DFT-PBEsol predicts that Cu1 In1 S1 Se1 (P1) (ordered, space group P1, 58% unlike pairs) has a formation energy of -0.43 eV per atom.
DFT-PBEsol gives Bi2 O6 Ru1 Ti1 (C2/m) a formation energy of -1.52 eV per atom.
TM predicts that Al1 Sb1 Se1 (P2$_1$/m) (remark: doubtful: it includes the strain energy of another functional's geometry) has a formation energy of -0.43 eV per atom.
DFT-r2SCAN predicts that Al3 Ni2 Rh1 (P3m1) has a formation energy of -0.33 eV per atom.
DFT-PBEsol gives Co1 Ga2 O6 Sr2 (C2/m) a formation energy of -1.88 eV per atom.
r2SCAN+D3(BJ) predicts that Pt1 Se1 Te1 (P6$_3$mc) has a formation energy of -0.07 eV per atom.
RPA@r2SCAN gives Pd3 Sn1 (Fm$\bar{3}$m) a formation energy of -0.55 eV per atom.
DFT-r2SCAN gives Sc3PS2 (C2/c) a formation energy of -2.03 eV per atom.